C$_{18}$H$_{8}$N$_{4}$Te$_{2}$ in C2/m, 1 GPa by rVV10 -> average DOS within approximately ±0.4 eV of the Fermi level 0.150 states/eV per atom
YHfPt$_{6}$ in Cmmm, Cmmm ordering by DFT (r2SCAN) -> average DOS within approximately ±0.4 eV of the Fermi level 0.461 states/eV per atom, total energy with respect to the P4/mmm-ordered phase 6.538 meV atom⁻¹
CuWSe$_{4}$ in P2/c by LDA+U -> average DOS within approximately ±0.4 eV of the Fermi level 0.523 states/eV per atom
C14 TiCr$_{2}$, -1.5% isotropic strain within the (10-10) plane by DFT (PBEsol) -> average DOS within approximately ±0.4 eV of the Fermi level 0.737 states/eV per atom, strain energy 6.470 meV atom⁻¹, mean in-plane stress (negative in compression) -5.479 GPa
Ba$_{2}$MnNbO$_{6}$ in Fm-3m, ISPIN = 1 by AM05+SOC -> average DOS within approximately ±0.4 eV of the Fermi level 0.598 states/eV per atom
Cu$_{4}$AlInS$_{6}$ in Cm, under uniaxial strain of +2% in the [001] direction by DFT (r2SCAN) -> average DOS within approximately ±0.4 eV of the Fermi level 0.529 states/eV per atom, strain energy 1.907 meV atom⁻¹, σ (uniaxial, tension positive) 1.591 GPa
Pb3SnHg2Te6 in Cmmm by vdW-DF3-opt2 -> average DOS within approximately ±0.4 eV of the Fermi level 0.359 states/eV per atom
C26H12Br4GaS14 in P21/m, -0.8% biaxial strain in the (001) plane by r2SCAN+D3(BJ) -> average DOS within approximately ±0.4 eV of the Fermi level 0.052 states/eV per atom
Sc$_{6}$Bi$_{2}$SbTe$_{3}$ in C2/m, -3% isotropic strain within the (001) plane by r2SCAN+SOC -> average DOS within approximately ±0.4 eV of the Fermi level 0.541 states/eV per atom, strain energy 14.80 meV atom⁻¹, mean in-plane stress (negative in compression) -3.073 GPa
Sn6S5 in C2/m, +1.6% uniaxial strain along [001], other dimensions held by DFT (r2SCAN) -> average DOS within approximately ±0.4 eV of the Fermi level 0.270 states/eV per atom, strain energy 1.177 meV atom⁻¹, σ (uniaxial, tension positive) 0.952 GPa
TiSn3SSe7 in Pm by rev-vdW-DF2 -> average DOS within approximately ±0.4 eV of the Fermi level 0.336 states/eV per atom
In3Ga5N5As3 in Pmm2 by DFT (PBEsol) -> average DOS within approximately ±0.4 eV of the Fermi level 0.129 states/eV per atom
P9Se4S2 in P-1, on the lattice of As9Se4S2 by AM05 -> average DOS within approximately ±0.4 eV of the Fermi level 0.377 states/eV per atom
tetragonal Pb2NbIrO6 in P4/mmm, P4/mmm order with 67% unlike pairs by DFT (LDA) -> average DOS within approximately ±0.4 eV of the Fermi level 0.186 states/eV per atom
Cu$_{4}$In$_{3}$Bi in C2/c by optB86b-vdW -> average DOS within approximately ±0.4 eV of the Fermi level 0.363 states/eV per atom
Sc4Mn4PbSi3 in I4mm, no spin by optB88-vdW -> average DOS within approximately ±0.4 eV of the Fermi level 0.905 states/eV per atom